First-principles data

Ga2O3 in the amorphous state, Ga atom (bonded to 5 O; to 6 O without the defect; 2.78 Å from the defect) at interstitial H (charge +1; as a hydroxyl; nearest metals Ga at 2.5 Å, Ga at 2.7 Å, Ga at 2.8 Å, Ga at 2.8 Å and Ga at 2.8 Å); r2SCAN (remark: not checked against measurements; a learned potential made the glass; without the cell's charged background, about 0.2 eV higher per unit of positive charge; with the core hole its sign may differ); initial-state Ga 1s core-level binding energy shift relative to the Ga average in the defect-free film 0.29 eV; initial-state Ga 1s core-level binding energy shift relative to the same atom in the defect-free structure 0.43 eV
InGaZnO4 in the amorphous state, Ga atom (bonded to 4 O; 3.72 Å from the defect) at interstitial H (charge -1; as a hydroxyl; nearest metals Ga at 2.6 Å, Zn at 2.6 Å, Zn at 2.7 Å, In at 3.0 Å and Ga at 3.2 Å); r2SCAN (remark: not checked against measurements; a learned potential made the glass; it may ionize in a larger cell; metals trap two of the electrons, and in HSE06 such forms are almost never as stable as charge +1; includes a lasting rearrangement of the glass; without the cell's charged background, about 0.2 eV higher per unit of positive charge; with the core hole its sign may differ); initial-state Ga 1s core-level binding energy shift relative to the Ga average in the defect-free film -0.07 eV; initial-state Ga 1s core-level binding energy shift relative to the same atom in the defect-free structure 0.00 eV
amorphous mixed oxide of indium, gallium and zinc in the atomic proportions 1:3:2, Ga atom (bonded to 4 O; 3.65 Å from the defect) at interstitial H (charge +1; as a hydroxyl; nearest metals Ga at 2.4 Å, In at 2.7 Å, In at 2.7 Å, Ga at 3.0 Å and Zn at 3.3 Å); r2SCAN (remark: not checked against measurements; a learned potential made the glass; without the cell's charged background, about 0.2 eV higher per unit of positive charge; with the core hole its sign may differ); initial-state Ga 1s core-level binding energy shift relative to the Ga average in the defect-free film -0.01 eV; initial-state Ga 1s core-level binding energy shift relative to the same atom in the defect-free structure 0.35 eV
amorphous In-Ga-O with In:Ga = 2:1, Ga atom (bonded to 5 O; to 4 O without the defect; 2.61 Å from the defect) at interstitial H (charge +1; as a hydroxyl; nearest metals Ga at 2.5 Å, Ga at 2.6 Å, In at 2.7 Å, In at 2.8 Å and In at 2.9 Å); r2SCAN (remark: not checked against measurements; a learned potential made the glass; without the cell's charged background, about 0.2 eV higher per unit of positive charge; with the core hole its sign may differ); initial-state Ga 1s core-level binding energy shift relative to the Ga average in the defect-free film 0.23 eV; initial-state Ga 1s core-level binding energy shift relative to the same atom in the defect-free structure 0.14 eV